Zn3S2Te (P3m1) by LDA => cell parameter a 3.918 Å, c 9.621 Å, mass density 5.034 g/cm³, avg. NN distance rNN 2.341 Å
Li2BiNbO6 (R3), using the Li2TaNbO6 cell parameters by PBEsol => computed direct band gap 1.785 eV
NbWCo6 (P-6m2), ferromagnetic by PBEsol (remark: doubtful: it includes the strain energy of another functional's geometry) => formation enthalpy -0.18 eV per atom
CoPt3Al6 (P3m1), +1.6% (0001) biaxial strain by PBEsol => out-of-plane strain ε⊥ for the (0001) orientation -1.046 %
AgCo7O8 (R-3m) by AM05 => highest spin moment of any atom 2.369 μB
NaMg (Pmmn) by PBEsol (remark: without LO-TO splitting) => highest optical phonon frequency at Γ 202 cm⁻¹
VSSe, sheet by HSE06 (remark: doubtful: this k-mesh is coarse for a metal) => work function φ 5.40 eV
CuInSn (Cm) by PBE+D3(BJ)+SOC => density of electronic states g(E) within roughly 0.2 eV on either side of the Fermi level 0.342 states/eV per atom, mean magnitude of the group velocity on the Fermi surface 10.97 10⁵ m/s
A-type gadolinium sesquioxide, +2% (0001) biaxial strain by rigid-ion Morse (force field) => E_strain 6.685 meV atom⁻¹, average in-plane normal stress (+ tensile, − compressive) 3.510 GPa
AlB5N6 (P-62m), -3% [1-100] uniaxial strain by GFN1-xTB (tight binding) (remark: doubtful) => CBM effective mass 1.21 m_0
Ag5CuSn2 (Pmm2), +1% uniaxial strain along [010], other dimensions held by r2SCAN => avg. NN distance rNN 2.901 Å, shortest Sn–X distance (X in the first shell) 2.879 Å, distance from tin to the furthest atom in its first coordination sphere 3.068 Å
PbZnTe2 (P-6m2), under 0.5 GPa by PBE+D3(BJ) => cell parameter a 4.304 Å, c 17.59 Å, mass density 6.213 g/cm³, avg. NN distance rNN 2.784 Å, shortest Zn–X distance (X in the first shell) 2.562 Å, distance from zinc to the furthest atom in its first coordination sphere 2.562 Å
TaNbO5 (Cmmm) by PBEsol => volume per atom 18.8 Å3/atom
CuAu-ordered GaP0.5As0.5, -1% (100) biaxial strain by GFN1-xTB (tight binding) => E_strain 1.811 meV atom⁻¹, average in-plane normal stress (+ tensile, − compressive) -1.266 GPa
MoNi2Sn (Fm-3m), +1.5% (001) biaxial strain by LDA (VWN) => computed bandgap energy 0.00 eV
magnesium germanium nitride (R3m) by PET-MAD-S 1.6 (machine-learned potential) => B0 137 GPa